ScCuHfS4 (Imma, orthorhombic) by HSE06 hybrid DFT -> theoretical widest gap near the Fermi level 0.908 eV, theoretical gap between filled and empty levels 0.908 eV
Ba3Ga2 (C2/c, monoclinic) by optPBE-vdW (remark: doubtful: it includes the strain energy of another functional's geometry) -> energy of formation -0.38 eV per atom
PtSTe (P21/m) by DFT (PBEsol) -> volume 21.1 Å³ per atom
(110)-oriented LaPtAuGa2 surface (P4/nmm, tetragonal), 6.6-Å-thick slab by r2SCAN meta-GGA -> density of states within about 0.2 eV of the Fermi level 0.662 states/eV per atom
MnAuO3 (P-1, triclinic), H dopant on an O site (next to 1 Au and 2 Mn), 1 of 18 replaced by DFT (PBEsol) (remark: not the ground state; doubtful: the moment doesn't fit the electron count, so bands are partly filled on this k-mesh) -> theoretical gap between filled and empty levels 0.000 eV
Mg5Ga4Al4 (I4/m) by DFT (PBEsol) -> theoretical band gap 0.00 eV
(001)-oriented RuRh5Al6 surface (Immm, orthorhombic), 12.6-Å-thick slab by r2SCAN meta-GGA -> mean distance to the nearest neighbour 2.539 Å, distance between the film's outermost nuclei 10.53 Å, shortest distance between two atoms 2.503 Å
Co4PtNi (Pmm2, orthorhombic) by DFT (PBEsol) -> lattice constant a 2.554 Å, lattice constant b 3.484 Å, lattice constant c 7.624 Å, density 11.98 g/cm³, mean distance to the nearest neighbour 2.420 Å, shortest distance between two atoms 2.388 Å
(110)-oriented Hf4CuZn surface (P4/mmm, tetragonal), 4.5-Å-thick slab by TM (remark: doubtful: it includes the strain energy of another functional's geometry) -> surface energy 2.22 J/m²
Zr2Pt2AlBi (I-42d, tetragonal) by HSE06 hybrid DFT -> theoretical smallest direct gap 1.289 eV, hole mass (harmonic mean over directions) 0.586 m_e
Nb2O5 (C2/m, monoclinic) by OFR2 (remark: doubtful: it relaxed to a cell whose proportions differ from the given one's by over 8%) -> energy of formation -2.64 eV per atom [lab value: Nb2O5 (high-temperature form, P2/m): formation enthalpy -454 kcal/mol, or -2.812 eV/atom (298 K)]
BaAu2BiSb (P4/nmm) by HSE06 hybrid DFT -> density of states within about 0.2 eV of the Fermi level 0.342 states/eV per atom
(11-20)-oriented NiCo2Ge2 surface (P-6m2, hexagonal), 5.8-Å-thick slab by r2SCAN meta-GGA (remark: not the ground state) -> surface energy 1.47 J/m²
SrMg2Pd (Cmcm, orthorhombic), neutral Mg vacancy defect, supercell of 32 atoms by r2SCAN meta-GGA -> mean outward shift of the defect site's first shell of neighbours -0.011 Å, largest shift of a host atom 0.194 Å
HfTi4MoN6 (C2/m, monoclinic), neutral Hf antisite on the Ti site (site 2 of 2), supercell of 36 atoms by r2SCAN meta-GGA -> mean outward shift of the defect site's first shell of neighbours 0.053 Å, largest shift of a host atom 0.139 Å
In4GaAs4Sb (Cm, monoclinic), neutral As vacancy defect (site 1 of 4), 30-atom supercell, elemental reference states by r2SCAN meta-GGA (remark: doubtful) -> defect formation energy 2.77 eV